Formula	Space group	Theory	Result
cubic perovskite LiSrH3	-	HSE06	theoretical min. direct gap 3.94 eV; theoretical band gap with SOC 2.77 eV
PdN2F3	C2/m, monoclinic	HSE06	theoretical min. direct gap 2.65 eV
NaBaCe2(CO3)4F	P6_3/mmc, hexagonal	HSE06	theoretical min. direct gap 4.64 eV
Rb2MgSnS4	I-4, tetragonal	HSE06	theoretical min. direct gap 3.58 eV; theoretical band gap with SOC 3.58 eV; theoretical SOC-corrected minimum direct gap 3.58 eV
BaLaReN4	P21/m	HSE06	theoretical min. direct gap 3.28 eV; theoretical band gap with SOC 3.26 eV; theoretical SOC-corrected minimum direct gap 3.28 eV
Ba2PdCrO6	P-3m1, trigonal	HSE06	theoretical min. direct gap 2.55 eV
CsLiSrBr4	P21/m	HSE06	theoretical min. direct gap 5.43 eV; theoretical band gap with SOC 5.35 eV
IrCl4F6	P2_1/c, monoclinic	HSE06	theoretical min. direct gap 0.21 eV